A neutral Hf interstitial in Hf3Si2 (P4/mbm) (30-atom cell) was studied in DFT (PBEsol), where its electronic DOS in a window of about ±0.4 eV centered on the Fermi energy equals 0.510 states/eV per atom.

A neutral carbon vacancy defect (VC) (site 2 of 5) in Zr3TiMoC5 (Cm) (supercell of 30 atoms) was studied in DFT (PBEsol), where its electronic DOS in a window of about ±0.4 eV centered on the Fermi energy equals 0.333 states/eV per atom.

Within HISS, In substituting for Al in Pd2CuAl4 (P4/mmm) (1 in 16) is found to have an electronic DOS in a window of about ±0.4 eV centered on the Fermi energy of 0.248 states/eV per atom.

A neutral yttrium vacancy defect (VY) in Y2HfP3 (I4/mmm) (supercell of 30 atoms) was studied in HSE06 hybrid DFT, where its electronic DOS in a window of about ±0.4 eV centered on the Fermi energy equals 0.127 states/eV per atom.

A neutral selenium vacancy defect (VSe) (site 4 of 4) in Pt4SSe4Te3 (Cm) (supercell of 24 atoms) was studied in r²SCAN+rVV10, where its electronic DOS in a window of about ±0.4 eV centered on the Fermi energy equals 0.297 states/eV per atom.

Within r2SCAN meta-GGA, HfNi2Si2 (I4/mmm) is found to have an electronic DOS in a window of about ±0.4 eV centered on the Fermi energy of 0.537 states/eV per atom.

Within r²SCAN+SOC, Rh2Ir3Pt3 (C222) is found to have an electronic DOS in a window of about ±0.4 eV centered on the Fermi energy of 1.197 states/eV per atom and a RhPt3–RhIr3 mixing energy (I4/mmm endmembers as reference) of 36.29 meV/atom.

HfSc3Ge4Sb4 (I4mm) was studied in r2SCAN meta-GGA (remark: doubtful), where its electronic DOS in a window of about ±0.4 eV centered on the Fermi energy equals 0.491 states/eV per atom.

Within OFR2, a neutral gold vacancy defect (VAu) in BaAu3Ga2 (P6/mmm) (supercell of 36 atoms) is found to have an electronic DOS in a window of about ±0.4 eV centered on the Fermi energy of 0.452 states/eV per atom.

Within vdW-DF3-opt2, a neutral calcium vacancy defect (VCa) (site 2 of 2) in Ca3Pt4Ga4 (I-42m) (supercell of 33 atoms) is found to have an electronic DOS in a window of about ±0.4 eV centered on the Fermi energy of 0.403 states/eV per atom.

Within HSE06 hybrid DFT, Fe4Co2SiGe (P-4m2) is found to have an electronic DOS in a window of about ±0.4 eV centered on the Fermi energy of 0.303 states/eV per atom, a near-E_F spin polarization of -12.33 % and a largest local spin magnetic moment μ_spin of 3.136 μ_B.

A neutral cobalt antisite on the sulfur site (CoS) in cattierite (CoS2) (supercell of 24 atoms) was studied in DFT (PBEsol), where its electronic DOS in a window of about ±0.4 eV centered on the Fermi energy equals 0.657 states/eV per atom, its near-E_F spin polarization equals 9.94 %, its net μ_spin per cell equals 5.67 μ_B and its largest local spin magnetic moment μ_spin equals 1.404 μ_B.